Simulation summary

rocksalt SrO with 4 Sr replaced by Be in a supercell of 16 formula units, single stress-free SQS, space group P1, pseudocubic axes a ≤ b ≤ c, single-domain response at 0 K and constant strain by LDA (remark: the same calculation in r2SCAN+rVV10 missed its lab check) -> mean static dielectric constant ε_0 12.1, total (electronic + ionic) dielectric constant along a 10.8, static ε_r along b 12.9, static dielectric constant along c 12.6
diamond cubic Si (space group Fd-3m), Pt on Si's site next to interstitial Li, charge 0, spin 1/2, about C1 symmetry, nucleus: Si with 3 Si at 2.35 to 2.38 Å, 1 Pt at 2.36 Å and 1 Li at 2.67 Å, 2.36 Å from the atom with the most spin by r²SCAN on HSE06 geometries (remark: the ground state is unsure; the isotropic part lacks core polarization) -> isotropic hyperfine constant a(²⁹Si) -98.0 MHz, anisotropic ²⁹Si hyperfine constant b (A∥ = a + 2b) -19.2 MHz
Ag substituting for Ru at the Σ3 (111)[1-10] symmetric tilt grain boundary in CsCl-type RuAl, substituting for Ru 2.6 Å from the boundary plane, one solute atom per 0.62 nm² by r2SCAN (remark: not checked against measurements) -> E_seg vs. substitutional solute in bulk RuAl (E_seg < 0: segregation favored) 0.30 eV
Ru(0001)-p(2×2)-O (θ = 1/4, hcp sites), surface Ru atom (bonded to 9 Ru, and to Ru of the adsorbate; 1.2 Å below the adsorbate-free surface's top heavy atom) beside reacted (benzene)(1,3-cyclohexadiene)ruthenium (split into C6H8Ru (on O and Ru) and C6H6 (with no bond to the surface)), adsorbed at an areal density of 0.99/nm² by r²SCAN on r²SCAN+rVV10 geometries (remark: other products may be lower) -> ground-state q_Bader(Ru) 0.00 e, atoms-in-molecules (AIM) charge on Ru with the core vacancy present and its charge counted -0.30 e
ZnTe (space group F-43m), Sb on Te's site, charge -1, no free-carrier scattering, 1e20 defects/cm³ by PBEsol (partly with r²SCAN force constants) + T-matrix and Boltzmann transport (remark: the same calculation in r2SCAN missed its lab check on dopants that give free carriers; the defect's scattering is probably a little low; the change in the bonds probably reaches beyond the atoms calculated) -> k_L (T = 300 K, boundary scattering length 20 nm) 2.76 W/mK, k_L (T = 300 K, boundary scattering length 100 nm) 5.96 W/mK, k_L (T = 300 K, boundary scattering length 1000 nm) 12.7 W/mK
the reaction CH3CH2OH* → CH3CHOH* + H* on Ir(111) precovered with 1.9 (EtCp) per nm², 1.61 nm² cell by optB88-vdW//rev-vdW-DF2 (remark: the same calculation in rev-vdW-DF2 missed its lab check on clean surfaces' barriers; it binds differently on the clean surface; the clean surface's cell may differ in width) -> ΔE_TS relative to the clean surface (gas-phase reference for both) 0.07 eV
amorphous In-Ga-Zn-O (In:Ga:Zn = 10:1:1), Ga atom (neighbours O at 1.82, 1.83, 1.84 and 1.90 Å; nearest metal In at 3.28 Å), quenched structure 5, no defects by LAK ΔSCF on r²SCAN geometries (remark: not checked against measurements; a learned potential made the glass) -> gallium 2p core-level binding energy minus its mean value in the film without defects -0.35 eV
monoclinic hafnia, strontium–titanium defect pair (SrHf–TiHf), charge -1, spin 1/2, about C1 symmetry, nucleus: O with 1 Ti at 1.86 Å, 1 Hf at 2.12 Å, 1 O at 2.12 Å and 1 Sr at 2.50 Å, 2.12 Å from the atom with the most spin by DD-PBE0 on HSE06 geometries (remark: this charge is never the stable one) -> ¹⁷O Fermi contact term -57.3 MHz, uniaxial hyperfine constant b of the oxygen-17 nucleus (A∥ = a + 2b) -60.8 MHz, ¹⁷O quadrupole coupling constant -5.41 MHz, Voronoi spin population of the atom 0.375 electrons
Cu at the Mo(110)/N-terminated wurtzite AlN(000-1) coincidence interface, most open Mo site, solute density 1/0.84 nm⁻², coincidence cell 6:5, twist 19.5°, ε(AlN) = 1.4%, -0.6% by r2SCAN (remark: not checked against measurements; an idealized interface, with no sites tried inside the AlN) -> segregation energy ΔE_seg from a bulk Mo substitutional site (negative if bound) -0.06 eV
clean Mo(110), gain peak (mostly the C-O stretch of O bonded to C and two Mo; the higher in wavenumber of 2 such) in the infrared difference spectrum (after less before, reacting groups only, field normal to the surface, 20 cm-1 line width) of the step W(CO)6 → W(CO)5* + CO*, cell area 1.1 nm² by r²SCAN+rVV10 (remark: not checked against measurements; the product may have lower forms) -> increase in I_IR per cell, reported as one line of the same peak amplitude 15 km/mol
amorphous In-Ga mixed oxide with a molar In-to-Ga ratio of 2:1, O atom (bonded to 2 In and 1 Ga; to 3 In and 1 Ga without the defect; 3.79 Å from the defect) at an O vacancy holding one H (charge +1; as H on metal; the missing O was bonded to 4 In; nearest metals In at 2.0 Å, In at 2.3 Å, In at 2.4 Å, In at 2.5 Å and In at 3.3 Å) by HSE06 on r²SCAN geometries (remark: such values missed their lab check; a learned potential made the glass; includes a lasting rearrangement of the glass) -> C_Q(¹⁷O) 5.46 MHz
low-cristobalite SiO2(101) (single-silanol coverage: 4.9 nm⁻²), gain peak (mostly the antisymmetric deformation of CH3 bonded to N; the lower in wavenumber of 2 such) in the infrared difference spectrum (after less before, reacting groups only, field normal to the surface, 20 cm-1 line width) of the step O-H* + Mo(NMe2)4 → O-Mo(NMe2)3* + HNMe2, cell area 1.6 nm² by r²SCAN+rVV10 (remark: such values missed their lab check in r2SCAN+rVV10; the product may have lower forms) -> ν̃_harm 1475 1/cm
amorphous In-Zn mixed oxide with a molar In-to-Zn ratio of 1:1, In atom (with a share of the trapped electrons; neighbours O at 2.23, 2.27, 2.29 and 2.31 Å; nearest metal Zn at 2.93 Å; 1.93 Å from the defect) at an O vacancy with one H 2.3 Å away (charge -1; as H on metal; the missing O was bonded to 1 In and 3 Zn; the metals nearest to the vacant site are In at 1.9 Å, Zn at 2.0 Å, Zn at 2.2 Å, Zn at 2.2 Å and In at 3.0 Å) by HSE06 ΔSCF on r²SCAN geometries (remark: not checked against measurements; a learned potential made the glass; it may ionize in a larger cell; metals trap two of the electrons, and in HSE06 such forms are almost never as stable as charge +1; without the cell's charged background, about 0.2 eV higher per unit of positive charge) -> indium 3d core-level binding energy minus its mean value in the film without defects -0.64 eV
silicon oxycarbide (amorphous, 9 at% C, 0 at% H, model formula Si42C10O64), reaction Si-C + H2S → Si-SH + H-C of one molecule with one Si-C bond, one representative site: d(Si–C) = 1.88 Å, attacked Si neighbors 2 O + 2 C, leaving C neighbors 4 Si, ∠Si–C–Si = 87°, 109°, 139° from this bond by r²SCAN+rVV10 (remark: this method missed its lab check on reaction energies; the glass is a bond-switching model) -> ΔG_r (T = 25 °C, p_i = 1 bar for every gas) 1.90 eV, ΔG_r (T = 400 °C, p_i = 1 bar for every gas) 2.56 eV, ΔG_r (T = 900 °C, p_i = 1 bar for every gas) 3.40 eV
vitreous MgSiO3, reaction Si-O + H2 → Si-H + H-O of one molecule with one Si-O bond, one representative site: d(Si–O) = 1.73 Å, attacked Si neighbors 4 O, leaving O neighbors 2 Si + 1 Mg, ∠Si–O–X = 94°, 158° from this bond by PBE0-D3(BJ) on r²SCAN+rVV10 geometries (remark: a learned potential made the glass; a higher saddle may lie on the way) -> calculated E_LUMO − E_HOMO at Γ for the TS cell 6.30 eV
the reactant complex of the gas-phase ligand exchange SnH3(CH3) + BH3 → SnH4 + BH2CH3, singlet by ωB97M-V//ωB97X-D3(BJ) (remark: not checked against measurements) -> H − H(separated reactants) at 298 K -59.3 kJ mol⁻¹
gaseous Fe(CO)3(py), name: tricarbonyl(pyridine)iron by binary-encounter-Bethe (BEB) theory on G0W0 levels//ωB97X-D3(BJ) (remark: not checked against measurements) -> total electron ionization cross section at 8 eV 0.314 Å², total electron ionization cross section at 10 eV 1.05 Å², total electron ionization cross section at 12 eV 1.92 Å², total electron ionization cross section at 15 eV 3.78 Å², total electron ionization cross section at 20 eV 8.83 Å², total electron ionization cross section at 30 eV 16.9 Å²
amorphous In-Ga-Zn oxide (In:Ga:Zn = 3:1:2), O atom (bonded to 2 In and 2 Zn; 3.45 Å from the defect) at interstitial H (charge -1; as a hydroxyl; nearest metals Ga at 2.6 Å, In at 2.7 Å, In at 2.7 Å, Zn at 2.8 Å and Zn at 2.8 Å) by HSE06 on r²SCAN geometries (remark: such values missed their lab check; a learned potential made the glass; metals trap two of the electrons, and in HSE06 such forms are almost never as stable as charge +1; includes a lasting rearrangement of the glass; the sign means little, as η is near 1) -> C_Q(¹⁷O) -2.83 MHz
the reactant complex of the gas-phase insertion WH2Cp2 + GeH2 → WH(GeH3)Cp2, singlet by PBE0-D3(BJ)//ωB97X-D3(BJ) (remark: not checked against measurements) -> H − H(separated reactants) at 298 K -103.6 kJ mol⁻¹
wurtzite GaN (space group P63mc), Ru on Ga's site, charge -1, spin 2, about Cs symmetry, nucleus: N with 3 Ga at 1.90 Å and 1 Ru at 2.15 Å, 2.15 Å from the atom with the most spin, mean of 2 alike by HSE06 (remark: the ground state is unsure) -> ¹⁴N Fermi contact hyperfine constant 4.83 MHz, dipolar hyperfine coupling T of ¹⁴N (A∥ = A_iso + 2T) 0.76 MHz, e²Qq/h (¹⁴N) -0.93 MHz, quadrupole asymmetry parameter 0.31, Voronoi spin population of the atom 0.159 electrons, PAW-sphere s spin population of the atom 0.007 electrons
3C-gallium phosphide, copper atom occupying a gallium lattice site (CuGa), total magnetic moment 2 μB for q = 0 and 1 μB for q = -1 by DD-r²SCAN -> (0/1−) thermodynamic transition level above the valence band edge 0.40 eV, (0/1−) thermodynamic transition level below the conduction band edge 1.95 eV [expt.: GaP (F-43m): defect level above the valence band 0.65 eV (for Cu, acceptor, photoconductivity), defect level above the valence band 0.5 eV (for Cu, acceptor, radiative Cu level, approximate)]
gas-phase protolysis Pt(CH3)2(cod) + (CH3)2NNH2 → Pt(CH3N(CH3)NH)(CH3)(cod) + CH4, cod: 1,5-cyclooctadiene by PW6B95-D3(BJ)//ωB97X-D3(BJ) (remark: the same calculation in ωB97M-V missed its lab check on activation energies) -> activation enthalpy ΔH‡ at 298 K for the singlet pathway from isolated reactants 139.2 kJ mol⁻¹
third transition state in the aqueous cleavage of the Sn-O bond of Sn(CH3)(OH)2-OSn(OH)2CH3 (a cluster model of a tin-oxo resist) by H2O2 (keeping its O-O bond), 3 further explicit waters, etchant at 1 mol/L, a path on which the metal first binds the new group; at this point: Sn-O breaks by ωB97M-V/SMD//B3LYP-D4 -> bond order (Wiberg) of the Sn–O linkage to the departing fragment 0.06
P-doped amorphous SiO2 (PSG) with eight Si atoms for every P atom (simulation cell Si32P4O74), reaction P=O + HCl → P(Cl)-OH of one molecule with one P=O bond, one typical site, bond length 1.45 Å, first shell of attacked P: O at 1.45, 1.57, 1.58, 1.58 Å, first shell of double-bonded O: 1 P by rev-vdW-DF2 on r²SCAN+rVV10 geometries (remark: the same calculation in r2SCAN+rVV10 missed its lab check on reaction energies; the glass is a bond-switching model) -> overall reaction energy from the free gas molecule and guest-free glass to the product (negative if downhill) 0.82 eV
N diffusion along the coincidence-site-lattice interface between Ir(111) and O-terminated α-quartz SiO2(0001), 13:4 supercell match, relative rotation 13.9°, with the strain (-0.4% and -0.4%) applied to SiO2 by PBEsol (remark: the same calculation in r2SCAN missed its lab check; an idealized interface; some host atoms leave their sites in the lowest form) -> total activation energy for diffusion along [-101] 1.81 eV, total activation energy for diffusion along [1-21] 1.81 eV, activation energy difference relative to bulk diffusion, along the easiest direction -0.30 eV, ΔQ + E_seg for the direction of lowest activation energy, with ΔQ = Q_gb − Q_bulk -2.42 eV
amorphous In-Ga-Zn-O (In:Ga:Zn = 2:1:3), O atom (bonded to 1 In and 3 Zn; 2.49 Å from the defect) at an O vacancy holding two H (charge 0; as two H on metals; the missing O was bonded to 3 In and 1 Zn; nearest metals In at 2.0 Å, Zn at 2.3 Å, In at 2.5 Å, In at 2.5 Å and Zn at 2.6 Å) by HSE06 on r²SCAN geometries (remark: such values missed their lab check; a learned potential made the glass) -> C_Q(¹⁷O) -3.17 MHz
the reaction HCOOH* → HCO* + OH* on Rh(211) precovered with 1.7 hfac per nm², 1.78 nm² cell, hfac: hexafluoroacetylacetonate by r²SCAN+rVV10//rev-vdW-DF2 (remark: the same calculation in rev-vdW-DF2 missed its lab check on clean surfaces' barriers; the layer has a lower arrangement that the search missed; the search may have missed a lower arrangement of the layer; the slab's lower magnetic state isn't used; the clean surface's cell may differ in width) -> ΔE_TS relative to the clean surface (gas-phase reference for both) 0.01 eV
SiHCl2 on Ni/Si-terminated NiSi(111) + 1.9 Me-amd/nm² precoverage, 1.54 nm² cell, Me-amd: N,N'-dimethylacetamidinate by rev-vdW-DF2 (remark: this method missed its lab check on clean surfaces; the layer rearranges into a higher form than its reference, and a lower one may exist; the search may have missed a lower arrangement of the layer; the clean surface's cell may differ in width) -> adsorption energy difference from the bare surface (positive if weaker) -0.11 eV
zinc-blende gallium arsenide, selenium–hydrogen defect pair (Se_As–H_i), charge 0, C3v symmetry, local vibrational mode: the 2nd highest of 2, a bend or wag of H across its bond to Ga, 2-fold degenerate by r2SCAN -> deuterium isotopic shift Δν in the harmonic approximation (D substituted for the defect H) -217.5 1/cm, harmonic frequency ratio r = ω(H)/ω(D) for deuterium substitution of the defect's hydrogen 1.407
SiH3SiH2 adsorbed on the CH3-precovered Si-terminated TaSi2(10-12) surface (7.9 CH3/nm²), surface cell area 1.53 nm² by rev-vdW-DF2 (remark: the surface itself rearranges; the layer rearranges into a higher form than its reference, and a lower one may exist; an adsorbed state may be short-lived; the layer has a lower arrangement that the search missed) -> shortest Si–Ta bond length between adsorbate and surface 2.54 Å, shortest Si(adsorbate)–Si(surface) bond length 2.83 Å, shortest H–Ta bond length between adsorbate and surface 1.91 Å, longest intra-adsorbate Si-H bond length 1.70 Å, intra-adsorbate Si–Si bond length 2.38 Å
WCl5 on unpassivated In0.5Ga0.5As(110), molecularly adsorbed at 0.69 per nm² by r²SCAN+rVV10 (remark: this method missed its lab check; the gap nearly closes, so it's sensitive to the cell and method; the alloy is an ordered stand-in) -> adsorption energy (negative if bound) -1.87 eV
clean hexagonal La2O3(0001), surface O atom (bonded to 3 La, and to Ru of the adsorbate; 0.1 Å above the adsorbate-free surface's top heavy atom) beside intact adsorbed RuO4, adsorbed at an areal density of 0.83/nm² by r²SCAN on r²SCAN+rVV10 geometries -> ground-state q_Bader(O) -1.26 e